First-principles data

- clean (111) surface of platinum, surface Pt atom (bonded to 9 Pt, and to O of the adsorbate; 0.1 Å above the adsorbate-free surface's top heavy atom; one of 5 alike) beside the adsorbed product of the step RuO4 → RuO3* + O*, surface concentration Γ = 0.94 nm⁻²: RPBE ΔSCF on r²SCAN+rVV10 geometries (remark: its lab check passed, but had no case like this; the program warned about the relaxation's electronic state; the product may have lower forms) core-level Pt 4f7/2 binding energy (from the Fermi level, calibrated to one measured line) 71.24 eV, core-level Pt 4f7/2 binding-energy shift (relative to the substrate's own line) 0.18 eV